Q: What does one-shot HSE06 on r2SCAN+rVV10 orbitals and geometries give for a freestanding HfO2 membrane with (010) faces and 8 cation layers, derived from the monoclinic P21/c polymorph (clean slab) (remark: not checked against measurements)?
A: The surface energy (mean of both faces) is 1.46 J/m2 and the energy relative to the bulk monoclinic (P21/c) phase is 299.3 meV per cation.

Q: What does HSE06 on r2SCAN+rVV10 geometries give for a free-standing (110) film of 8 cation layers cut from monoclinic (P21/c) Hf0.5Zr0.5O2 (Hf and Zr in alternate planes, in-plane lattice relaxed, with areas as cut, bare) (remark: not checked against measurements)?
A: The surface energy (mean of both faces) is 1.40 J/m2, the energy relative to the bulk monoclinic (P21/c) phase is 417.3 meV per cation, the energy of the crystal that it was cut from relative to the bulk monoclinic (P21/c) phase is 0.1 meV per cation and the magnitude of the difference between its faces' vacuum levels is 0.00 eV.

Q: What does PBEsol on r2SCAN+rVV10 geometries give for a free-standing (001) slab of nonpolar orthorhombic (Pbcn) ZrO2 with 6 cation layers (planes indexed using lattice constants 5.0, 5.6, 5.2 Å, after adsorption of 1 H2O on each face of the 28 Å² cell) (remark: the same calculation in r2SCAN+rVV10 missed its lab check; the Pbcn crystal isn't quite a minimum; it may have no barrier to the lower form; only metastable)?
A: The surface energy (mean of both faces, relative to the crystal and free H2O at 0 K) is 0.69 J/m2.

Task: estimate the LDA on r2SCAN+rVV10 geometries result for an unsupported ultrathin film of alpha-phase Al2O3 (corundum, R-3c) consisting of 3 cation layers parallel to (01-12) (indexing cell: 4.8 × 4.8 × 13.0 Å, adsorbates: none) (remark: not checked against measurements).
Answer: surface energy (mean of both faces) 2.40 J/m2, energy relative to the bulk α (corundum, R-3c) phase 1214.8 meV per cation and magnitude of the difference between its faces' vacuum levels 1.77 eV